We ran LDA on tetragonal Al<sub>4</sub>Ni<sub>5</sub>CoTa<sub>2</sub> in I4/mmm (remark: doubtful: it includes the strain energy of another functional's geometry) and found that its energy relative to the composition-weighted average of TaCo<sub>3</sub>Al<sub>2</sub> and TaNi<sub>3</sub>Al<sub>2</sub> in their P4/mmm forms is 7.072 meV per atom.
We ran LAK on tetragonal Al<sub>4</sub>Ni<sub>3</sub>Co<sub>3</sub>Ta<sub>2</sub> in I4/mmm (remark: doubtful: it includes the strain energy of another functional's geometry) and found that its energy relative to the composition-weighted average of TaCo<sub>3</sub>Al<sub>2</sub> and TaNi<sub>3</sub>Al<sub>2</sub> in their P4/mmm forms is 17.14 meV per atom.